Calculated properties

Compound	Symmetry	Case	Theory	Remark	Result
monoclinic HfO2	P21/c	In on Hf's site next to interstitial H, net spin 0 μB at charge 0 and 1 μB at charge -1	HSE06	one charge is never the lowest (negative U); the host also self-traps holes; such values missed their lab check	luminescence band width at 0 K for capture of a hole by the defect with charge -1 0.54 eV
α-cristobalite SiO2(101) surface with 4.9 single silanol groups per nm²	-	band of the bend of OH bonded to Si (mixed with the Si-O stretch of OH bonded to Si; the lower in wavenumber of 2 such; 3 modes per cell) at the reacting site after the step O-H* + Hf(OiPr)4 → O-Hf(OiPr)3* + iPrOH, 1.6 nm² cell	r²SCAN+rVV10	the product may have lower forms	contribution of the assigned motion to the band 55 %
clean m-ZrO2(-111)	-	C atom (bonded to 2 H, N and C, and to Zr of the surface) of intact adsorbed Zr(NEtMe)4, coverage 0.75 per nm²	r²SCAN ΔSCF on r²SCAN+rVV10 geometries	its lab check passed, but had no case like this	binding energy E_b of the carbon 1s level with respect to the vacuum level of the surface without adsorbates (calibrated to one measured line) 290.73 eV
reaction TiCpCl3* → TiCl3* + (Cp)* on Si-terminated C54-TiSi2(111) precovered with 3.3 (Cp) per nm²	-	1.82 nm² cell	harmonic transition-state theory on RPBE//rev-vdW-DF2	only an estimate, as no saddle converged; may be too fast, as any rise to the separated fragments isn't counted; the reactant is unbound in this method, so this means little	log10 of the rate constant of the forward reaction in s⁻¹ at 200 °C -15.3; log10 of the rate constant of the forward reaction in s⁻¹ at 300 °C -10.2; log10 of the rate constant of the forward reaction in s⁻¹ at 400 °C -6.6
ordered Ga0.25Al0.75P	P-43m, no. 215	point defect Ni_Ga, an ordered alloy	DD-RSH-CAM	this method missed its lab check on levels	zero-phonon line (ZPL) for electron capture at q = 0 2.10 eV; reorganization energy for electron capture by the q = 0 defect 0.18 eV; mean phonon energy E_ph for capture of an electron by the 0 charge state 43 meV; lower limit of the Huang-Rhys parameter for electron capture at q = 0 4.1; classical ΔE_b for nonradiative electron capture at charge 0 5.29 eV; E_em (radiative e⁻ capture, initial charge 0) 1.92 eV
one Sn atom on free-standing monolayer 1H-MoTe2 with one Te vacancy in the upper face	-	where it lands from above, in a periodic sheet of 62 atoms	r²SCAN+rVV10	-	HOMO energy referenced to vacuum at the atom-bearing face -5.08 eV; absolute LUMO level on the vacuum scale, atom side -4.51 eV
diamond cubic Si	Fd-3m, no. 227	Sn_Si-Se_Si, charge +1, spin 1/2, about C3v symmetry, nucleus: Si with 4 Si at 2.36 Å, 5.81 Å from the atom with the most spin, mean of 6 alike	DD-PBE0 on HSE06 geometries	probably depends on the cell's size; the isotropic part lacks core polarization	²⁹Si Fermi contact term -16.1 MHz; b(²⁹Si) (A∥ = a + 2b) -0.49 MHz
hydroxyl-terminated alpha-Al2O3(1-102) with 4.1 terminal and 4.1 bridging OH groups per square nanometer	-	Al atom (in C2H6Al; bonded to 2 C, and to 2 O of the surface) of reacted AlMe3 (split into C2H6Al (on Al and O) and CH3 (on Al)), coverage 0.82 per nm²	r²SCAN ΔSCF on r²SCAN+rVV10 geometries	not checked against measurements; other products may be lower	core-level shift (CLS) of Al 2p3/2 relative to aluminum coordinated to 3 C in the free AlMe3 molecule -0.26 eV; initial-state part of the Al 2p3/2 shift relative to Al bonded to 3 C in gaseous AlMe3 0.86 eV; final-state (screening) contribution to the Al 2p3/2 core-level shift relative to Al bonded to 3 C in gaseous AlMe3 -1.12 eV